Computed values

Within PBEsol, Co3AgNi4 (No. 123) (in the Co3CuNi4 lattice) is found to have a total magnetic moment per atom of 0.91 μB per atom.